Calculations on the V(O)-Mg(Al) complex in sapphire (Al2O3) (spin state with total moment 1 μB for defect charge 0 and 0 μB for defect charge -1) with HISS + one-dimensional multiphonon theory with HSE06 coupling (remark: such values missed their lab check badly, and real capture can be far faster) yield an electron trapping cross-section at 300 K, direct multiphonon mechanism, trap charge 0 before capture of 9.2e-21 cm².
With DD-r2SCAN + one-dimensional multiphonon theory with HSE06 coupling, we obtain for the N(i)-Fe(Ga) complex in GaN (μ_tot(q = +1) = 3 μB, μ_tot(q = 0) = 4 μB, q = +1 in a metastable atomic configuration) (remark: may be a broken-symmetry spin state; other routes probably dominate; such values missed their lab check badly, and real capture can be far faster) an electron trapping cross-section at 300 K, direct multiphonon mechanism, trap charge +1 before capture of 2.6e-23 cm².